Simulation summary

monoclinic ZrO2, Ca_Zr–Cl_O center, charge -2, spin 1/2, on the O site with 3 Zr at a mean 2.09 Å, about C1 symmetry, nucleus: Zr with 7 O at 2.06 to 2.29 Å, 5.56 Å from the atom with the most spin; r2SCAN on HSE06 geometries; net spin on the atom (in its Voronoi cell) 0.007 electrons
clean (111) surface of silver, band of the antisymmetric N-C stretch of CH3 bonded to N (mixed with the rock of CH3 bonded to N; one mode per cell) at the reacting site after the step SiMe3(NMe2) → SiMe3* + NMe2*, in-plane cell area of 1.2 nm²; r2SCAN+rVV10 (remark: not checked against measurements; the product may have lower forms); infrared intensity (per cell, field normal to the surface) 0.0 km/mol
bare Ge(100), with buckled dimers (p(2×2)), band of the symmetric C-H stretch of CH3 bonded to N (the higher in wavenumber of 2 such; 2 modes per cell) at the reacting site after the step Hf(NEtMe)4 → Hf(NEtMe)3* + NEtMe*, 1.3 nm² cell; r2SCAN+rVV10 (remark: the product may have lower forms); harmonic wavenumber of the band's lowest mode 2976 cm-1; harmonic wavenumber of the band's highest mode 2985 cm-1
paraguanajuatite (Bi2Se3), Zn_i; HSE06 (remark: a further charge may be stable; a lower state may be missing; this method missed its lab check); highest stable charge 2 e; lowest stable charge 0.00 e